First-principles data

r2SCAN+rVV10 predicts that a neutral Ca atom on Ga's site in clean GaN(0001) 2x2, Ga adatom model (1.05 nm² cell) (remark: this method missed its lab check; includes a rearrangement of the surface; the dopant has lost some of that site's bonds; the polar slab has an unscreened field) has a segregation energy from the fifth atomic layer to an adatom's place (negative if favourable) of -0.26 eV.